Crystal	Symmetry	Case	Theory	Result
Au₂GeSe₃	Imm2	-	rev-vdW-DF2	lowest zone-center optical phonon frequency (negative if imaginary) -25.61 cm^-1
NbZr2Zn3	P4/mmm	-	PBEsol+DMFT	computed E_gap 0.00 eV
Cd₂Hg₂SeS₂Te	Pm	-2% uniaxial strain along [010]	Hartree-Fock	volume 30.8 A^3/atom
MgCd3Te4	P3m1	-	TM	computed E_gap 1.32 eV
Si₇C	Pmm2	-2.4% uniaxial strain along [100], other dimensions held	GGA-PBEsol	strain energy 5.575 meV/atom; uniaxial tensile stress (negative in compression) -4.349 GPa
Sc₆Tl₂InS₃	C2/m	-	HSE06 hybrid DFT	D(E) averaged from about 0.4 eV below to about 0.4 eV above E_F 0.378 states/eV per atom
Ti3Rh2Ag	P4/mmm	-	HSE06 hybrid DFT	DOS spin polarization near E_F 10.22 %; maximum site-projected spin moment 1.037 Bohr magnetons
In₂Ga₃AsBi₄	R3m	-	MACE-MPA-0 (machine-learned potential)	volume 33.5 A^3/atom